Compound; Space group; Theory; Result
cubic La4As3; I-43d; r2SCAN; total magnetic moment per atom 0.00 Bohr magnetons per atom
orthorhombic Rb2S3 (dirubidium trisulfide); Cmc21; HSE06; theoretical direct band gap 2.45 eV
L21 Fe2VAl; -; r2SCAN; theoretical electronic band gap 0.17 eV
hexagonal Li4CaAs2; P63/mmc; r2SCAN; E_form -0.97 eV/atom